First-principles data

At the DFT-LDA level, Al2GeO5 in Cmcm shows a conduction-band effective mass of 0.44 m_0.
According to DFT (PBEsol), ZnAlAsO in Pca21 has a conduction-band effective mass of 0.11 m_0.
According to TASK, KLiCdS2 in I-4m2 has a conduction-band effective mass of 0.39 m_0.
According to DFT (r2SCAN), monoclinic ordered GaAs0.2Sb0.8 in Cm, #8 has a conduction-band effective mass of 0.02 m_0.
According to PBEsol+D3(BJ), orthorhombic CdBe3SeTe3 in Amm2, #38 has a conduction-band effective mass of 0.24 m_0.
According to rVV10, NaSbOCl4 in C2/m has a conduction-band effective mass of 0.40 m_0.
According to hybrid DFT (HSE06), MgLa2HfO6 in R-3 has a conduction-band effective mass of 1.52 m_0.
At the PBEsol+D3(BJ) level, CdAlAsTe in R3m (remark: doubtful: the gap is so narrow that the bands may be inverted) shows a conduction-band effective mass of 0.05 m_0.